MACE-MPA-0 (machine-learned potential) predicts that ordered Ta1.5Nb0.5Ru3 in #38 has a bulk modulus B_0 of 202 GPa.

SOGGA predicts that N_i^0 in Ir3CuAl4 in #123 (32-atom cell, from the pure elements) (remark: doubtful: it includes the strain energy of another functional's geometry) has a formation enthalpy of 0.64 eV.

HSE06 predicts that Ti_Zr in Zr2Co in #140 (1 in 16) has a N(E) within ~0.4 eV of E_F of 0.727 states/eV per atom.

r2SCAN+SOC gives VPt4Pd2 in #12 a N(E) within ~0.2 eV of E_F of 0.911 states/eV per atom.

HSE12 predicts that the (110) surface of Ba2Sn3O8 in C2/m (17.1 Å film) has a conduction band minimum below the vacuum level of 2.13 eV.

HSE06 predicts that Co3Ni in R-3m has a computed E_gap of 0.00 eV.

r²SCAN predicts that Ti3VTe8 in #166 has a N(E) within ~0.4 eV of E_F of 0.482 states/eV per atom, a spin polarisation in the vicinity of the Fermi level of 36.34 % and a largest local spin magnetic moment μ_spin of 1.794 μ_B.

HSE06 predicts that the (11-20) surface of ordered MgS0.5Te0.5 in #160 (6.4 Å film) has a conduction band minimum below the vacuum level of 2.91 eV.

r²SCAN predicts that Si_Sb (next to 2 Au and 3 Se) in AuSb3Se3 in #11 (1 in 12) has a N(E) within ~0.4 eV of E_F of 0.313 states/eV per atom.

PBEsol predicts that VFe4Pt5 in #123 has a stiffness matrix element C13 of 171.3 GPa, a stiffness matrix element C33 of 362.2 GPa, a stiffness matrix element C44 of 138.2 GPa, a largest local spin magnetic moment μ_spin of 2.898 μ_B, a ν (Hill average) of 0.287 and a longitudinal acoustic velocity (polycrystalline average) of 5.050 km s⁻¹.

HSE06 predicts that NbMoSn4 in #140 has a heat of formation of 0.00 eV/atom.

r²SCAN gives Mg3YCu8 in #8 a N(E) within ~0.4 eV of E_F of 0.442 states/eV per atom.

r2SCAN+SOC predicts that Cu_Au (next to 6 Al and 4 Au) in Au3Al2 in #62 (1 in 24) has a N(E) within ~0.4 eV of E_F of 0.224 states/eV per atom.

HSE06 gives the (100) surface of CoPt3Ni2 in C2/m (12.9 Å film) a work function of 4.75 eV.

PBEsol gives Mo substituting for Ga in delafossite CuGaO2 in R-3m (14.3% Mo) a total magnetic moment per cell of 3 μ_B.

LDA gives V_Si^0 (site 3 of 5) in Sn3Si5CGe7 in #8 (48-atom cell, from the pure elements) (remark: doubtful: it includes the strain energy of another functional's geometry) a formation enthalpy of 2.53 eV.